First-principles data

Crystal & Symmetry & System & Method & Remark & Result & measured \\
\hline
GaSb & - & under biaxial strain of -1.5% in the (110) plane & r²SCAN & - & computed smallest direct gap 0.495 eV & unstrained GaSb (sphalerite, F-43m): band gap = 0.72 eV (at Γ) \\
ZrTiSe2Te2 & P2/m & - & rev-vdW-DF2 & - & energy of formation -1.09 eV per atom & - \\
orthorhombic OS₂Y₂ & Ibam & - & SevenNet-0 (machine-learned potential) & - & shear modulus (Hill average) 28.78 GPa; Young's modulus (Hill average) 77.78 GPa; highest zone-centre vibration of the computed cell 520.9 cm⁻¹; Poisson's ratio (Hill average) 0.351; longitudinal speed of sound in a polycrystal 5.385 km/s; transverse speed of sound in a polycrystal 2.579 km/s & - \\
monoclinic Hg₂SSe₄TeZn₄ & C2 & - & PET-MAD-S 1.6 (machine-learned potential) & - & lowest optical phonon at the zone centre (negative if imaginary) 27.90 cm⁻¹ & - \\
antiperovskite BiMg₃N & - & - & GGA-PBEsol & - & hole mass (harmonic mean over directions) 0.113 m_e; shear modulus (Hill average) 57.72 GPa; Young's modulus (Hill average) 138.6 GPa; elastic constant C11 137.3 GPa; elastic constant C12 47.27 GPa & - \\
tetragonal AuBr₄Cs₅ & I4/mmm & - & PET-OMat-S (machine-learned potential) & - & shear modulus (Hill average) 4.98 GPa; Young's modulus (Hill average) 12.90 GPa; elastic constant C11 16.75 GPa; elastic constant C12 10.21 GPa; elastic constant C13 4.30 GPa; elastic constant C33 22.81 GPa & - \\
monoclinic ordered Sc₂P₀.₅As₀.₅Bi & P2/m & - & MACE-MPA-0 (machine-learned potential) & - & bulk modulus 76 GPa & - \\
Li3Ba2SrP3 & R32 & - & r²SCAN & - & density 3.585 g/cm³; mean distance to the nearest neighbour 2.781 Å; lattice constant a 7.582 Å; lattice constant c 13.29 Å; mean distance from Sr to its 12 nearest neighbours 3.355 Å; mean distance from Ba to its 12 nearest neighbours 3.363 Å & - \\
trigonal AlAs₆Ga₄Sc & P3m1 & - & GGA-PBEsol & without LO-TO splitting & top optical phonon 362 cm⁻¹ & - \\
tetragonal Ag₂GeHgS₄ & I4̄2m & - & PET-OMat-S (machine-learned potential) & - & bulk modulus 52 GPa & - \\
WIr2Ni & I4/mmm & - & HSE & - & volume 13.6 Å³ per atom & - \\
orthorhombic CaO₂ & Pna2₁ & under biaxial strain of -2% in the (001) plane & DSH & - & computed smallest direct gap 8.292 eV & - \\
full-Heusler Co₂GeTi & - & - & r²SCAN & - & lowest optical phonon at the zone centre (negative if imaginary) 219.2 cm⁻¹ & - \\
tetragonal As₂SnZn & P4̄m2 & lattice parameters set to ZnSnP₂ values & HSE & - & computed smallest direct gap 1.034 eV & unstrained As2SnZn (I-42d): band gap = 0.67 eV \\
tetragonal ordered Ge₀.₂Si₀.₈ & I4̄m2 & P = 1.5 GPa & HSE & - & computed smallest direct gap 1.030 eV & - \\
monoclinic ordered BaSi₀.₅Ge₀.₅O₃ & P2₁ & - & MACE-MPA-0 (machine-learned potential) & - & volume 17.3 Å³ per atom & - \\
monoclinic HgTe₃Zn₂ & C2 & - & PET-OMat-S (machine-learned potential) & - & volume 28.9 Å³ per atom & - \\
tetragonal Al₂NiPt & P4/mmm & uniaxially strained by -0.8% along [001] & SevenNet-l3i5 (machine-learned potential) & doubtful: it relaxed to a cell whose proportions differ from the given one's by over 8% & volume 13.5 Å³ per atom & - \\
tetragonal AgCa₈Zn₃ & P422 & - & PET-OMat-S (machine-learned potential) & - & volume 31.1 Å³ per atom & - \\
rhombohedral F₆FeV & R3̄ & under biaxial strain of +1% in the (0001) plane & GGA-PBEsol & without LO-TO splitting & top optical phonon 565 cm⁻¹ & - \\
orthorhombic CoIn₂Y & Cmcm & - & r²SCAN & - & energy of formation -0.32 eV per atom & - \\
tetragonal GeNi & P4/nmm & - & LDA & - & density of states within about 0.2 eV of the Fermi level 0.333 states/eV per atom; mean Fermi velocity 5.650 10⁵ m/s & - \\
tetragonal AlCuPt₂ & I4/mmm & - & r²SCAN & - & energy of formation -0.76 eV per atom & - \\
tetragonal Co₂Cu₂NiPt & P4/mmm & under biaxial strain of +1% in the (001) plane, other dimensions fixed & SevenNet-l3i5 (machine-learned potential) & without LO-TO splitting & top optical phonon 288 cm⁻¹ & - \\
hexagonal InS₂Sc & P6₃/mmc & - & PET-OMAD-S (machine-learned potential) & - & lowest optical phonon at the zone centre (negative if imaginary) 39.35 cm⁻¹ & - \\
tetragonal Ag₂CuZn & P4mm & - & PET-MAD-S 1.6 (machine-learned potential) & - & elastic constant C44 56.71 GPa; Poisson's ratio (Hill average) 0.353; longitudinal speed of sound in a polycrystal 3.792 km/s; transverse speed of sound in a polycrystal 1.806 km/s; elastic Debye temperature 245.5 K & - \\
orthorhombic Al₂In₂Sb₅Tl & Imm2 & P = 3 GPa & PET-OMat-S (machine-learned potential) & without LO-TO splitting & top optical phonon 319 cm⁻¹ & - \\
triclinic Br₂ClTl & P1 & - & HSE06+D3(BJ) & doubtful & hole mass (harmonic mean over directions) 1.301 m_e & - \\
monoclinic AgBO₂ & C2/c & - & LDA & - & volume 11.4 Å³ per atom & - \\
CuIn2AsSe2 & I-4m2 & -3% biaxial strain in the (001) plane & B1WC & - & computed smallest direct gap 0.434 eV & - \\
orthorhombic RuTa & Pmmn & lattice parameters set to MoRu values & vdW-DF2 & - & density of states within about 0.2 eV of the Fermi level 1.156 states/eV per atom; mean Fermi velocity 3.900 10⁵ m/s & - \\
Sr3AsBi & Pmmn & - & GGA-PBEsol & - & volume 35.2 Å³ per atom & - \\